First-principles data

* CuAl in No. 123: DFT (r2SCAN) calculated density 5.82 g/cm³, energy above the convex hull of competing phases 70 meV atom⁻¹, atomisation energy per atom 3.91 eV per atom, electronic DOS g(EF) 0.27 per eV per atom [experiment: CuAl (η, C2/m): density 5.31 g/cm³]